DFT results

With hybrid DFT (HSE06), we obtain for KRbI2O6 (Pm) a formation enthalpy of -0.88 eV per atom.

Calculations on MgZrPdZn (F-43m, No. 216) with OFR2 yield an average volume per atom of 17.0 Å^3/atom.

With hybrid DFT (HSE06), we obtain for Nb$_{2}$VAu (Ama2, No. 40) (on the lattice of Nb2VRh) a net magnetic moment μ of 0.36 μB per atom.

Calculations on CdZn2Te3 (P3m1) with optB88-vdW yield a calculated bandgap of 0.72 eV.

Calculations on HfRhPtPd (Pmmm, No. 47) with DFT (PBEsol) yield an intrinsic resistivity at 300 K of 18.2 micro-ohm cm.

Calculations on Al₃GaInP₅ (R3m) with GFN1-xTB (tight binding) yield an elastic stiffness constant C$_{44}$ of 30.36 GPa, a ν$_{H}$ of 0.290, a calculated Vickers hardness (empirical relation) of 5.173 GPa, a longitudinal wave speed c$_{L}$ in a polycrystal of 6.116 km/s, a v$_{t}$ (polycrystal) of 3.328 km/s and a Debye temperature Θ$_{D}$ from the average sound velocity of 391.1 K.

Calculations on Mg2Co3Ga (R-3m) (+2% biaxial strain in the (0001) plane) with DFT (PBEsol) yield a lowest zone-center optical phonon frequency (negative if imaginary) of 129.8 cm⁻¹.

Calculations on MgTe (R-3m, No. 166) (-3% uniaxial strain along [11-20]) with rev-vdW-DF2 yield a lowest zone-center optical phonon frequency (negative if imaginary) of 59.11 cm⁻¹, a κ$_{l}$,avg (300 K) of 5.242 W/(m K), a κ$_{lat}$ ⊥ c at 300 K of 7.171 W/(m K), a phonon thermal conductivity along the c-axis at 300 K of 1.383 W/(m K) and an average κ$_{L}$ at 300 K (isotopically pure) of 5.366 W/(m K).

Calculations on Rb$_{2}$InScS$_{4}$ (P2/m, No. 10) (on the lattice of Rb2YScS4) with DFT (r2SCAN) yield a lowest zone-center optical phonon frequency (negative if imaginary) of 60.37 cm⁻¹, a ⟨ε$_{∞}$⟩ of 5.152 and a directionally averaged long-wavelength refractive index of 2.270.

With B3PW91, we obtain for Cs$_{2}$CaCl$_{2}$I$_{2}$ (I4/mmm, No. 139) (-1.5% uniaxial strain along [100]) a calculated direct band gap of 5.823 eV.

Calculations on AuAsSe (Cm, No. 8) with TM (remark: doubtful: it includes the strain energy of another functional's geometry) yield a formation enthalpy of 0.07 eV per atom.

Calculations on PdAuIn$_{2}$ (P-3m1, No. 164) (+3% biaxial strain in the (0001) plane) with DFT (PBEsol) (remark: without LO-TO splitting) yield a highest Γ-point phonon frequency of 208 cm⁻¹.